First-principles data

Calculations on neutral Cu(Pt) in CuPd9Pt2 [#123] (48 atoms per supercell) with DFT-PBEsol yield a density of states N(E) averaged over approximately EF ± 0.4 eV of 1.480 states/eV per atom.

With DFT-PBEsol, we obtain for neutral C(i) in Ag15Pt [#187] (32 atoms per supercell) a density of states N(E) averaged over approximately EF ± 0.4 eV of 0.281 states/eV per atom.

Calculations on neutral V(Ti) in Al2IrRu3Ti2 [#123] (32 atoms per supercell) with DFT-HSE06 yield a density of states N(E) averaged over approximately EF ± 0.4 eV of 0.350 states/eV per atom.

With rev-vdW-DF2, we obtain for GeSi6C [Pmm2] a density of states N(E) averaged over approximately EF ± 0.4 eV of 0.077 states/eV per atom.

With DFT-PBEsol, we obtain for Cd(In) in InPtSr [#157] (substituted fraction x = 1/9) a density of states N(E) averaged over approximately EF ± 0.4 eV of 0.497 states/eV per atom.

With AM05, we obtain for Nb(Hf) in Cu4AuHf [#216] (substituted fraction x = 1/4) a density of states N(E) averaged over approximately EF ± 0.4 eV of 0.442 states/eV per atom.

With r2SCAN+rVV10, we obtain for Al(Ga) in Ga2MnSrGe [#10] (substituted fraction x = 1/12) a density of states N(E) averaged over approximately EF ± 0.4 eV of 0.402 states/eV per atom, a near-EF spin polarization of 14.82 %, a M_tot per cell of 11.01 μ_B and a largest atomic spin magnetic moment of 2.247 μ_B.

Calculations on V substituting for Ta (site 1 of 4) in Ta15W [Pm-3m] (1 in 30) with DFT-PBEsol yield a density of states N(E) averaged over approximately EF ± 0.4 eV of 1.238 states/eV per atom.

With mBEEF, we obtain for Ti substituting for Zr in ZrNbV4 [F-43m] (1 in 4) (remark: doubtful: the pseudopotential, basis or grid may have caused an error) a density of states N(E) averaged over approximately EF ± 0.4 eV of 1.488 states/eV per atom.

Calculations on Ta(Ti) in Ti4O5 [#87] (25% Ta-doped) with DFT-HSE06 yield a density of states N(E) averaged over approximately EF ± 0.4 eV of 0.227 states/eV per atom.

With DFT-r2SCAN, we obtain for neutral V(Ge) (next to 1 C) in Ge2Si2C [#8] (50 atoms per supercell) a density of states N(E) averaged over approximately EF ± 0.4 eV of 0.144 states/eV per atom.

With r2SCAN+rVV10+SOC, we obtain for Ta9As2Te16 [#1] (large pair separation) a density of states N(E) averaged over approximately EF ± 0.4 eV of 0.402 states/eV per atom.

With DFT-PBEsol, we obtain for Bi(Sn) in Sn2IrZr6 [#189] (substituted fraction x = 1/6) a density of states N(E) averaged over approximately EF ± 0.4 eV of 0.973 states/eV per atom.

Calculations on AgRh2Hf [#123] with DFT-PBEsol yield a density of states N(E) averaged over approximately EF ± 0.4 eV of 0.824 states/eV per atom.

Calculations on Pb(V) in tetragonal V2ZnO4 (substituted fraction x = 1/8) with DFT-PBEsol yield a density of states N(E) averaged over approximately EF ± 0.4 eV of 0.432 states/eV per atom, a near-EF spin polarization of 40.53 % and a largest atomic spin magnetic moment of 1.406 μ_B.

With HISS, we obtain for Pt substituting for Ag in Au2Ag [I4/mmm] (1 in 9) (remark: doubtful) a density of states N(E) averaged over approximately EF ± 0.4 eV of 0.192 states/eV per atom.